Computed values

HSE06-D3(BJ)//r²SCAN+rVV10 predicts that the reaction Si-H* + AlMe2(OiPr) → Si-AlMe(OiPr)* + CH4 (ligand exchange on a hydrogen-ended surface) on Si0.5Ge0.5(100)-(2×1):H surface (one H per dimer atom) (1.22 nm² cell) (remark: not checked against measurements; one random arrangement of the alloy) has an activation barrier (from the adsorbed state) of 1.15 eV, a transition-state energy (relative to the separated reactants) of 0.44 eV, a reverse barrier (from the adsorbed products) of 1.66 eV and an overall barrier (largest rise from any state to a later one, desorption included) of 1.15 eV.

r²SCAN gives a free-standing [110] NW (diameter 0.61 nm) of tetragonal TiAl3 (I4/mmm) (D022 structure, 10 atoms per repeat, as Al7Ti3) a share of the bulk's bonds lost in the ideal cut (bonds of up to 3.24 Å) of 47 % and a share of undercoordinated atoms in the ideal cut of 100 %.

r²SCAN predicts that the nitrogen-sodium pair (N(O)–Na(i)) in quartz (SiO2) (P3_221) (charge 0) has a Bader charge of Si (one atom 3.2 Å from the defect's centre) of 3.25 e, a Bader charge of O (one atom 3.3 Å from the defect's centre) of -1.63 e, a Bader charge of O (mean over 2 atoms 3.4 Å from the defect's centre) of -1.64 e, a Bader charge of Si (one atom 3.5 Å from the defect's centre) of 3.25 e and a Bader charge of O (one atom 3.8 Å from the defect's centre) of -1.64 e.

rev-vdW-DF2 gives BH2Cl* → BHCl* + H* on Rh(111) (remark: not checked against measurements) a reaction energy (each species adsorbed separately) of 0.26 eV.